{"formula": "ion-pair production in the gas phase (e + MnI(CO)3 → Mn(CO)3⁺ + I⁻ + e)", "xc": "PBE0-D3(BJ)//ωB97X-D3(BJ)", "remark": "not checked against measurements; a ground state's spin is unsure", "thermodynamic threshold energy at 0 K [eV]": 6.43}
{"formula": "amorphous indium gallium zinc oxide with an atomic ratio of In:Ga:Zn = 4:1:1", "case": "In atom (bonded to 5 O and 1 H; to 6 O without the defect; 2.28 Å from the defect) at an O vacancy holding one H (charge +1; as H on metal; the missing O was bonded to 2 In, 1 Ga and 1 Zn; nearest metals Ga at 2.0 Å, Zn at 2.2 Å, In at 2.4 Å, In at 2.6 Å and In at 2.8 Å)", "xc": "HSE06 on r2SCAN geometries", "remark": "such values missed their lab check, which had only other elements; a learned potential made the glass", "C_Q(¹¹⁵In) [MHz]": 280}
{"formula": "gas-phase dissociative electron attachment e⁻ + MoCl2(PMe3) → MoCl(PMe3) + Cl⁻", "xc": "r2SCAN-D4//ωB97X-D3(BJ)", "remark": "not checked against measurements", "thermodynamic threshold energy at 0 K [eV]": 0.49}
{"formula": "gaseous GeMe3(CH2Ph)⁺", "case": "doublet, cation of: (benzyl)trimethylgermane", "xc": "ωB97X-D3(BJ)", "Hirshfeld charge on Ge [e]": 0.47, "least positive Hirshfeld charge on one methyl ligand [e]": -0.02, "q_max (Hirshfeld, single CH3 ligand) [e]": 0.00, "Hirshfeld charge on the benzyl ligand [e]": 0.56, "Hirshfeld spin on Ge": 0.11, "lowest spin population on any one methyl ligand from Hirshfeld analysis": 0.01}
{"formula": "an adlayer of CO on W(110)", "case": "1.14 nm² cell", "xc": "rev-vdW-DF2", "integral adsorption energy per adsorbate at 0.9 nm⁻² (negative if bound) [eV]": -2.05, "integral adsorption energy per adsorbate at 3.5 nm⁻² (negative if bound) [eV]": -2.10, "integral adsorption energy per adsorbate at 5.3 nm⁻² (negative if bound) [eV]": -2.02, "integral adsorption energy per adsorbate at 7.0 nm⁻² (negative if bound) [eV]": -1.99, "integral adsorption energy per adsorbate at 8.8 nm⁻² (negative if bound) [eV]": -1.96, "integral adsorption energy per adsorbate at 10.5 nm⁻² (negative if bound) [eV]": -1.95}
{"formula": "tetragonal (P42/nmc) Hf0.5Zr0.5O2 with Zn on 3.12% of the cation sites and compensating vacancies on 1.56% of the O sites", "case": "clamped to the polar phase's (111) plane at 0% biaxial strain, in its own lowest orientation, one quasi-random Zr16Hf15ZnO63 cell", "xc": "LDA", "remark": "the same calculation in r2SCAN+rVV10 missed its lab check", "average clamped static dielectric constant": 45.7, "out-of-plane static permittivity at fixed strain, fourfold axis about 55° from the film normal": 48.4, "lowest eigenvalue of the clamped static dielectric tensor": 20.2, "intermediate principal component of the static permittivity tensor (clamped)": 52.7, "greatest principal value of the static relative permittivity tensor at zero strain change": 64.4}
{"formula": "0°-twist heterobilayer with SnS2 above GaS shifted laterally from AbbA BcA to AbbA CaB stacking", "case": "sites lettered from the bottom, anions in capitals, strained to a common lattice", "xc": "LDA", "remark": "not checked against measurements", "peak interlayer shear stress (out of AbbA BcA stacking) [MPa]": 347}
{"formula": "bcc W(110)/fcc Cu(111) interface with 7 Cl atoms/nm²", "case": "listed from the bottom up, matched at 14:18 surface cells, strained by up to 1.3%, each crystal's close-packed rows turned from the last one's by 6°", "xc": "r2SCAN", "remark": "an idealized interface", "net areal charge of the Cl from Bader (QTAIM) partitioning [e/nm²]": -4.2}
{"formula": "monoclinic ZrO2", "case": "zirconium monovacancy, net spin 0 μB at charge -2 and 1 μB at charge -3, in a metastable form at charge -3", "xc": "r2SCAN", "remark": "one charge is never the lowest (negative U); one vibration describes it poorly; such barriers missed their lab check, and real ones can be far lower", "height of the crossing point above the initial-state minimum in the configuration coordinate diagram, electron capture at q = -2 [eV]": 0.19}
{"formula": "rutile TiO2 with 2 Al for Ti and 1 O vacancy in 8 formula units", "case": "lowest arrangement found, (101) film at -2% biaxial strain, space group P1, the ideal rutile cell's axes, single domain at 0 K and fixed strain", "xc": "PBEsol", "remark": "the same calculation in r2SCAN+rVV10 missed its lab check; undoped rutile TiO2 comes out much too soft", "directionally averaged static relative permittivity εr": 43.6, "zero-frequency dielectric constant for E ⊥ film plane": 64.2, "static dielectric tensor component εaa": 31.8, "static κ along the b axis": 30.7, "c-axis static κ": 68.2}
{"formula": "NiAl", "sg": "Pm-3m", "case": "S trapped at a vacancy of Ni, S next to 8 Al and 6 Ni", "xc": "r2SCAN", "remark": "not checked against measurements", "Eb of interstitial S to the vacancy (no ZPE, Eb > 0 for attraction) [eV]": 2.69, "vacancy trapping energy of interstitial sulfur with zero-point correction (positive when trapping is favorable) [eV]": 2.74}
{"formula": "TiO2(001) (anatase, hydroxylated, terminal OH at 4.7 nm⁻²)", "case": "surface Ti atom (bonded to 4 O, and to N of the adsorbate; 1.5 Å below the adsorbate-free surface's top heavy atom) beside the adsorbed product of the step OH* + aniline → NHPh* + H2O, coverage 0.78 per nm²", "xc": "PBEsol ΔSCF on r2SCAN+rVV10 geometries", "remark": "the real surface's full reconstruction is left out; its calibration, in a metal, may not carry over; the product may have lower forms; less sure for a transition metal in a compound", "BE(Ti 2p3/2) relative to E_vac of the surface prior to adsorption (single-line experimental calibration) [eV]": 462.06}
{"formula": "H-covered Si(001)-2×1, with one As atom in the nearest like top site that isn't bonded to the site", "case": "reaction H* + H* → H2(g) (recombinative desorption) at the two atoms of one dimer (Si-H and Si-H), no H on As, 2.36 nm² cell", "xc": "rev-vdW-DF2//r2SCAN+rVV10", "remark": "not checked against measurements", "ΔE_rxn (separated products) [eV]": 1.96, "E_rxn, adsorbed final state, no desorption [eV]": 1.90, "desorption energy of the gas-phase product [eV]": 0.06}
{"formula": "ZnInGaO4", "sg": "#160", "case": "calcium on the indium site, ordered model, charge -1, no free-carrier scattering, 1e20 defects/cm³", "xc": "r2SCAN + T-matrix and Boltzmann transport", "remark": "this method missed its lab check on dopants that give free carriers; the defect's scattering is probably a little low; the real, disordered material conducts heat much less well", "mean phonon-defect scattering rate τ⁻¹ at a frequency of 0.5 THz [ns⁻¹]": 0.011, "mean phonon-defect scattering rate τ⁻¹ at a frequency of 1 THz [ns⁻¹]": 0.16, "mean phonon-defect scattering rate τ⁻¹ at a frequency of 1.5 THz [ns⁻¹]": 0.74, "mean phonon-defect scattering rate τ⁻¹ at a frequency of 2 THz [ns⁻¹]": 2.0, "mean phonon-defect scattering rate τ⁻¹ at a frequency of 3 THz [ns⁻¹]": 32, "mean phonon-defect scattering rate τ⁻¹ at a frequency of 4 THz [ns⁻¹]": 22}
{"formula": "shorted MIM capacitor with a wurtzite Al0.67Sc0.33N(0001) dielectric and Pt(111) electrodes", "case": "6 cation planes thick, ordered alloy with zigzag chains of the rarer cation, fcc Pt strained to fit the film, abrupt single-domain model, planes counted from the interface that the polarization points away from", "xc": "r2SCAN+rVV10", "remark": "not checked against measurements", "PDOS of cation plane 1 at the Fermi level [per eV per cation]": 0.022, "PDOS of cation plane 2 at the Fermi level [per eV per cation]": 0.0026, "PDOS of cation plane 3 at the Fermi level [per eV per cation]": 0.00066, "PDOS of cation plane 4 at the Fermi level [per eV per cation]": 0.00085, "PDOS of cation plane 5 at the Fermi level [per eV per cation]": 0.0096, "PDOS of cation plane 6 at the Fermi level [per eV per cation]": 0.017}
{"formula": "the aqueous cleavage of the Si-Ge bond of SiH(GeH3)F-GeH3 (a cluster model of SiGe) by water", "case": "3 further explicit waters, in pure water, associative path", "xc": "ωB97M-V/SMD//B3LYP-D4", "remark": "this method missed its lab check", "product complex (PC) electronic energy relative to infinitely separated reactants [kJ mol⁻¹]": -108.9}